| crystal | symmetry | system | functional | remark | result |
|---|---|---|---|---|---|
| α-quartz SiO2 | - | O–H complex (O_i–H_i), net magnetization 1 μB (q = 0), 0 μB (q = -1), metastable geometry for q = -1 | HISS | - | mass-weighted atomic displacement between the relaxed 0 and -1 charge states 4.38 amu^½ Å; maximum atomic displacement between charge states 0 and -1 0.50 Å |
| zinc-doped Hf0.5Zr0.5O2 in the polar Pca2_1 phase, Zn on 9.38% of cation sites with compensating V_O on 4.69% of O sites | - | zero stress, single Zr15Hf14Zn3O61 SQS, single domain, axis 1 ∥ long axis, axis 3 ∥ P (fluorite reference) | DFT-PBEsol | not checked against measurements; linear only in small strains | elastic stiffness coefficient c11 (Voigt notation) 322 GPa; elastic stiffness coefficient c22 (Voigt notation) 339 GPa; elastic stiffness coefficient c33 (Voigt notation) 340 GPa; elastic stiffness coefficient c23 (Voigt notation) 117 GPa; elastic stiffness coefficient c13 (Voigt notation) 104 GPa; elastic stiffness coefficient c12 (Voigt notation) 132 GPa |
| Al3 cluster on H-terminated Si(111) (one H per top Si atom) | - | before reaction with the surface | rev-vdW-DF2 | the same calculation in r2SCAN+rVV10 missed its lab check; rests on an intact structure that is metastable against reacting with the surface; the flat form may be barely stable, or a saddle; the flat form isn't level | energy of the heaped or upright form less the flat-lying form 0.08 eV |
| WSi2 | I4/mmm | In on W's site, rich limits set by the pure elements or spontaneous vacancies, ignoring other compounds | PBEsol on r2SCAN geometries | not checked against measurements; may not be converged with the cell's size | E_sol(In), W-rich, μ_In = E_bulk(In) 5.23 eV; E_sol(In), Si-rich, μ_In = E_bulk(In) 3.89 eV |
| gas-phase dissociation Ni(C2Me2)(CO)3 → Ni(C2Me2)(CO)2 + CO | - | C2Me2: 2-butyne | B2GP-PLYP-D3(BJ)//ωB97X-D3(BJ) | not checked against measurements | bond dissociation energy D_0 1.07 eV |
| B2 AuCd | Pm-3m | - | r2SCAN with spin–orbit coupling | not checked against measurements; the lattice has imaginary phonons at 295 K in one or more functionals | ρ₀λ product (constant mean free path approximation) 9.40 ×10⁻¹⁶ Ω m² |
| amorphous 1:1:4 indium-gallium-zinc oxide | - | O atom (neighbours Zn at 1.95 Å (which has 4 O), In at 2.11 Å (5 O), In at 2.18 Å (5 O), Zn at 2.21 Å (5 O); 2.82 Å from the defect) at an O vacancy (charge +2; the missing O was bonded to 1 In and 3 Zn; nearest metals Zn at 2.4 Å, Zn at 2.4 Å, Zn at 2.4 Å, In at 2.6 Å and Zn at 3.1 Å) | DFT (r2SCAN) | not checked against measurements; a learned potential made the glass; includes a lasting rearrangement of the glass; without the cell's charged background, about 0.2 eV higher per unit of positive charge; with the core hole its sign may differ | O 1s binding energy shift in the initial-state approximation, relative to the O mean in the pristine film 0.61 eV; initial-state O 1s core-level binding energy shift relative to the same atom in the defect-free structure 0.52 eV |
| CHC(C)O on Mo(111) | - | - | rev-vdW-DF2 | this method missed its lab check | ΔEf (vs. CH4(g), H2O(g), H2(g)) 2.23 eV |
| bare InP(110) following hydrogen adsorption, 16.3 × 10¹⁴ cm⁻² H added | - | removal of one surface atom as PH3(g), cell area 1.47 nm² | HSE06//r2SCAN+rVV10 | not checked against measurements; a rebuilt layer, which a real surface needn't reach; an upper bound | energy of removal at the most favourable site found, using surface ligands where any are needed 1.14 eV |
| organosilicate glass (SiCOH) with two methyl groups to three Si (modelled as Si27C18O45H54) | - | reaction Si-O + H2S → Si-SH + H-O of one molecule with one Si-O bond, at one 1.64 Å bond picked for a low product, with the attacked Si bonded to 3 O and 1 C, and the leaving O to 2 Si at an angle of 134° to the bond | r2SCAN+rVV10 | the glass is a bond-switching model; rough, as the saddle's unstable mode wasn't resolved; includes a lasting rearrangement of the glass | ZPE of the transition state minus that of the free gas and the empty glass 0.04 eV |
| RuH(PF3)2* dissociation to Ru(PF3)2* + H* over the Ru/Si-terminated CsCl-type RuSi(110) slab | - | - | r2SCAN+rVV10//rev-vdW-DF2 | the same calculation in rev-vdW-DF2 missed its lab check | forward activation barrier from the adsorbed reactant 0.66 eV |
| MgO | - | Mg-site B (B_Mg), charge state -1, off-center B, free-carrier scattering neglected, defect concentration 1×10²⁰ cm⁻³ | HSE06 (partly with r2SCAN force constants) + T-matrix and Boltzmann transport | the same calculation in r2SCAN missed its lab check on dopants that give free carriers; the defect's scattering is probably a little low | average phonon-defect scattering rate at 2 THz 1.1 ns⁻¹; average phonon-defect scattering rate at 3 THz 7.5 ns⁻¹; average phonon-defect scattering rate at 4 THz 48 ns⁻¹; average phonon-defect scattering rate at 6 THz 190 ns⁻¹; average phonon-defect scattering rate at 8 THz 170 ns⁻¹; average phonon-defect scattering rate at 12 THz 220 ns⁻¹ |
| amorphous 3:2:1 indium-gallium-zinc oxide | - | O atom (neighbours Ga at 1.84 Å (which has 3 O), Zn at 1.93 Å (4 O), In at 2.15 Å (5 O); 3.18 Å from the defect) at an O vacancy (charge +1; the missing O was bonded to 2 In, 1 Ga and 1 Zn; nearest metals Ga at 2.0 Å, Zn at 2.5 Å, In at 2.7 Å, In at 3.1 Å and In at 3.6 Å) | DFT (r2SCAN) | not checked against measurements; a learned potential made the glass; it may ionize in a larger cell; this form is never the stable one in HSE06 | ¹⁷O a_iso -72.2 MHz; ¹⁷O hyperfine coupling Axx (smallest-magnitude principal value) -63.5 MHz; principal ¹⁷O hyperfine coupling constant of intermediate magnitude -63.9 MHz; largest-magnitude principal value of the ¹⁷O hyperfine tensor -89.3 MHz |
| WC | P-6m2, hexagonal | free-standing 1.19 nm diameter [10-10] nanowire, W27C27 per period, 54 atoms in total | RPBE on rescaled r2SCAN geometries | - | Fermi-level DOS per atom 0.420 states/(eV atom) |
| aqueous Si-C hydrolysis of low-k OSG (cluster model SiF3-CH3) | - | extra explicit H2O: 4, medium: pure water, path: associative, not the lowest found | ωB97M-V/C-PCM//B3LYP-D4 | this method missed its lab check | ΔG‡ at 25 °C (maximum rise in G from the reactants or any prior minimum) 163.3 kJ/mol |
| A15 Mo3Si | Pm-3n, cubic | - | optB88-vdW | - | (V − V_rev-vdW-DF2)/V_rev-vdW-DF2 for the relaxed structures 1.3 % |